We ran PET-OMat-S (machine-learned potential) on V2Pd8NiRu (space group C2/m) and found that its average volume per atom is 14 Å³ per atom.

We ran EAM (force field) on Co4 Pd1 (space group Immm) and found that its average volume per atom is 12 Å³ per atom.

We ran PBEsol on Cd1 Mg2 Te6 Zn3 (space group P3m1) and found that its average volume per atom is 31 Å³ per atom.

We ran PBEsol on Al3 Pd1 (space group P2_1/m) and found that its average volume per atom is 15 Å³ per atom.

When BaPtZnIn (space group R3m) (+0.75% uniaxial strain along [0001]) is calculated with HSE06, the average volume per atom is 27 Å³ per atom.

We ran MACE-MPA-0 (machine-learned potential) on Fe2 Mn1 Rh1 (space group I4/mmm) and found that its average volume per atom is 13 Å³ per atom.

We ran PBEsol on La2 Sb1 Te1 (space group R-3m) and found that its average volume per atom is 33 Å³ per atom.

When Al1 O6 Sc1 Y2 (space group C2/m) is calculated with r2SCAN, the average volume per atom is 11 Å³ per atom.

When Ag1 Hf4 Rh1 (space group P4/mmm) is calculated with r²SCAN+SOC, the average volume per atom is 20 Å³ per atom.

When Mn1 Ni2 Pt9 (space group P-3m1) is calculated with r2SCAN (remark: doubtful), the average volume per atom is 15 Å³ per atom.

When Ag2 La1 Li1 (space group R-3m) is calculated with TPSS, the average volume per atom is 23 Å³ per atom.

When Ca2 O6 Sr1 Te1 (space group R-3) is calculated with HSE06, the average volume per atom is 14 Å³ per atom.

When SnGeSi6 (space group Cm) is calculated with r²SCAN0, the average volume per atom is 22 Å³ per atom.

We ran PET-OMat-S (machine-learned potential) on Au1 Cs2 Ga1 H6 (space group Cm) (remark: doubtful: it relaxed to a cell whose proportions differ from the given one's by over 8%) and found that its average volume per atom is 22 Å³ per atom.

We ran PBEsol on Cu5Ge (space group P2/m) and found that its average volume per atom is 12 Å³ per atom.

When Zr3SSe5 (space group P3m1) (+1% biaxial strain in the (0001) plane) is calculated with HSE06+D3(BJ), the average volume per atom is 24 Å³ per atom.